1. Al2MgGe2 (P-3m1): optB86b-vdW formation energy per atom -0.12 eV atom⁻¹
2. MnCu4Te4 (I-42m): r2SCAN+U formation energy per atom -0.16 eV atom⁻¹
3. TaNd3O7 (Cmcm): HSE06 formation energy per atom -3.42 eV atom⁻¹
4. PtAgAsS2 (Cmc21): r2SCAN+rVV10 formation energy per atom -0.37 eV atom⁻¹
5. MgGa2O4 (P4122): r2SCAN formation energy per atom -2.39 eV atom⁻¹
6. InAlSe2 (I4/mcm): HSE06 formation energy per atom -0.81 eV atom⁻¹
7. Ni25Ba6S27 (Pm-3m): r2SCAN formation energy per atom -0.83 eV atom⁻¹
8. TbS (Pm-3m): PBEsol formation energy per atom -1.81 eV atom⁻¹
9. InNi4Sb (Cmcm): r2SCAN formation energy per atom -0.14 eV atom⁻¹
10. Cs2Th2S5 (Cmce): r2SCAN+rVV10 formation energy per atom -2.09 eV atom⁻¹
11. TlAsO4 (I41/a): r2SCAN+rVV10 formation energy per atom -1.18 eV atom⁻¹
12. Y3Ge4 (Cmcm): r2SCAN formation energy per atom -0.87 eV atom⁻¹
13. Cd3Cu2Y4 (P2/m): r2SCAN formation energy per atom -0.32 eV atom⁻¹
14. TaI2Cl2 (Immm): HSE06+D3 formation energy per atom -1.02 eV atom⁻¹
15. Zn5Ni (P-62m): r2SCAN+rVV10 formation energy per atom -0.12 eV atom⁻¹
16. Fe10O11 (P-1): r2SCAN+U formation energy per atom -1.47 eV atom⁻¹
17. HfTe4 (P4/mcc): HSE06 formation energy per atom -0.61 eV atom⁻¹
18. Th4CuSe3 (I4/mmm): r2SCAN+rVV10 formation energy per atom -1.36 eV atom⁻¹
19. CaBi4O9 (P2/c): HSE06 formation energy per atom -1.21 eV atom⁻¹
20. BiZr5 (C2/m): r2SCAN formation energy per atom -0.11 eV atom⁻¹
21. NiCaN (P42/mmc): r2SCAN formation energy per atom -0.76 eV atom⁻¹
22. Co3Fe2Ge (P-3m1): r2SCAN formation energy per atom -0.21 eV atom⁻¹
23. Ca2SrLi4Si2N6 (C2/m): r2SCAN formation energy per atom -1.14 eV atom⁻¹
24. Sc4C (P-3m1): r2SCAN formation energy per atom -0.26 eV atom⁻¹
25. rock-salt SrTe: r2SCAN+rVV10 formation energy per atom -2.04 eV atom⁻¹
26. Hf (Im-3m): r2SCAN formation energy per atom 0.21 eV atom⁻¹
27. GaCd2CuS4 (Cm): r2SCAN formation energy per atom -0.69 eV atom⁻¹
28. Sn7Ti3O20 (Cmmm): r2SCAN formation energy per atom -2.28 eV atom⁻¹
29. Sr7Pt3 (P63mc): r2SCAN formation energy per atom -0.64 eV atom⁻¹
30. La3Ni2Si3 (Cmcm): r2SCAN formation energy per atom -0.74 eV atom⁻¹
31. CdSnSe (Cmme): r2SCAN+rVV10 formation energy per atom -0.22 eV atom⁻¹
32. CrTbTeO6 (P-31c): r2SCAN+U formation energy per atom -2.41 eV atom⁻¹